## In2GaP3 (space group I-4m2)
r2SCAN meta-GGA results
elastic shear modulus: 40 GPa
elastic modulus (E): 101 GPa

## Y4N3 (space group R-3m)
r2SCAN meta-GGA results
particle elongation (Gibbs–Wulff construction): 1
equilibrium morphology flatness: 1.099
average surface energy γ_avg of the Wulff particle: 1.14 J m⁻²
5 nm particle formation energy: -1.485 eV per atom
sphericity of the equilibrium crystal shape: 0.85

## rubidium arsenide (space group P63/mmc), (10-10)-oriented surface
r²SCAN+rVV10 results
valence band maximum below the vacuum level: 1.88 eV

## MgZn15O16 (space group Cm)
r²SCANh results
theoretical VBM–CBM gap: 2.31 eV

## Gd2SiI2 (space group P-3m1)
r2SCAN meta-GGA results
formation energy: -1.30 eV per atom

## Hf4MnBi2 (space group I4/mcm)
r²SCAN+rVV10 results
elastic shear modulus: 55 GPa
elastic modulus (E): 135 GPa

## Mg2TeSe (space group R3m), point defect Ag(i)
the study of a defect in DD-RSH-CAM (with r²SCAN+rVV10's lattice and size correction) results
donor level below the CBM (DD-RSH-CAM): 0.28 eV
acceptor charge transition level (CTL) of the defect above EV in DD-RSH-CAM: 3.13 eV
DD-RSH-CAM energy separation between the deepest defect level and the nearer of the VBM and CBM: 0.28 eV

## double perovskite La2MnTiO6
r²SCAN+U results
mass density: 6.19 g/cm³
ΔE vs. competing phases: -24 meV per atom